First-principles data

Task: estimate the HSE06 hybrid DFT result for Ag5Cl2F5 (P-1, No. 2).
Answer: theoretical minimum direct band gap 0.40 eV

Q: What does HSE06 hybrid DFT give for cubic rubidium germanium triiodide?
A: The theoretical minimum direct band gap is 0.63 eV, the theoretical band gap including spin-orbit coupling is 0.38 eV and the theoretical direct gap E_g,dir with spin-orbit coupling included is 0.38 eV.

Task: estimate the HSE06 hybrid DFT result for LiTl2CuSe4 (I-4, No. 82).
Answer: theoretical minimum direct band gap 0.59 eV, theoretical band gap including spin-orbit coupling 0.49 eV and theoretical direct gap E_g,dir with spin-orbit coupling included 0.49 eV

Q: What does r2SCAN+rVV10 give for Sr2MnAs2 (Cmc2_1, No. 36)?
A: The theoretical minimum direct band gap is 1.45 eV.